Simulation summary

Formula & Symmetry & Case & Theory & Remark & Result \\
\hline
NH2 adsorbed on a Rh(111) slab already carrying 2.5 Me-amd per nm² & - & 1.57 nm² cell, Me-amd: N,N'-dimethylacetamidinate & rev-vdW-DF2 & this method missed its lab check on clean surfaces; the clean surface's cell may differ in width & change in adsorption energy from the clean surface (positive if weaker) 0.14 eV \\
wet chemical oxidation of the Si-Si bond in silicon (cluster model SiH2F-SiH3) by aqueous HO2⁻ & - & 3 additional explicit waters, etchant concentration 1 mol L⁻¹, via a stepwise oxidation mechanism, not the lowest route located & DLPNO-CCSD(T)/CBS//B3LYP-D4 plus ωB97M-V/SMD solvation & this method missed its lab check; rough, as a constrained structure stands in for a saddle & Gibbs energy barrier at 25 °C (largest rise from the reactants or any minimum reached first) 21.1 kJ/mol \\
LuCu2 & Imma & - & r2SCAN + Boltzmann transport & this method missed its lab check & phonon-limited resistivity at 673 K (along a) 30.5 μΩ cm; phonon-limited resistivity at 673 K (along b) 48.8 μΩ cm; phonon-limited resistivity at 673 K (along c) 62.4 μΩ cm; phonon-limited resistivity at 673 K (averaged over directions) 43.3 μΩ cm \\
aluminum arsenide & #216 & Zn interstitial at the As-core 30° Shockley partial dislocation, Burgers vector 1/6⟨112⟩, line along ⟨110⟩, glide plane (111), core structure: glide set, with its core atoms paired along the line, one defect per 16.1 Å of line & HSE06 on r2SCAN geometries & not checked against measurements & most stable charge state (at the core, Fermi level at mid-gap) 0.00 e; most stable charge state (in the bulk, Fermi level at mid-gap) 2 e; transition level above the bulk valence band (+2/0, in the bulk) 1.34 eV \\